{"compound": "triclinic CaZrC4", "space_group": "#2", "method": "r2SCAN", "density of states at the Fermi level [states/eV per atom]": 0.224}
{"compound": "Ni2AgSn", "space_group": "Fm-3m", "system": "+0.8% biaxial strain in the (111) plane", "method": "PBEsol", "density of states at the Fermi level [states/eV per atom]": 0.555, "mean Fermi velocity [10⁵ m/s]": 6.294, "energy relative to the unstrained cell [meV/atom]": 1.606, "mean in-plane stress, positive in tension [GPa]": 2.245}
{"compound": "orthorhombic TlInAsBr", "space_group": "#69", "system": "(100) biaxial strain, ε = -2%", "method": "PBEsol", "density of states at the Fermi level [states/eV per atom]": 0.285, "energy relative to the unstrained cell [meV/atom]": 3.303, "mean in-plane stress, positive in tension [GPa]": -0.808}
{"compound": "orthorhombic CaZrSi2", "space_group": "#38", "system": "constrained to the SrZrSi2 lattice", "method": "r2SCAN", "density of states at the Fermi level [states/eV per atom]": 0.419, "mean Fermi velocity [10⁵ m/s]": 4.765}
{"compound": "cubic CoNiSi", "space_group": "#216", "method": "vdW-DF-cx", "density of states at the Fermi level [states/eV per atom]": 1.614, "mean Fermi velocity [10⁵ m/s]": 1.754, "spin polarisation near the Fermi level [%]": -62.91, "largest spin moment on one atom [μB]": 0.978}
{"compound": "hexagonal vanadium carbide", "space_group": "#194", "system": "NiAs-type starting geometry", "method": "r2SCAN", "density of states at the Fermi level [states/eV per atom]": 0.656, "mean Fermi velocity [10⁵ m/s]": 3.056}
{"compound": "L12 FeNi3", "space_group": "#221", "method": "optB88-vdW", "density of states at the Fermi level [states/eV per atom]": 0.785, "spin polarisation near the Fermi level [%]": -62.50, "largest spin moment on one atom [μB]": 2.839, "experimental value": "ordered moment 3.1 μB (single crystal, for Fe, 300 K, atomically ordered, neutron scattering)"}
{"compound": "monoclinic ordered Zr0.5Ti0.5H2", "space_group": "#12", "system": "(001) biaxial strain, ε = -2%", "method": "PBEsol", "density of states at the Fermi level [states/eV per atom]": 0.293, "energy relative to the unstrained cell [meV/atom]": 3.200, "mean in-plane stress, positive in tension [GPa]": -2.922}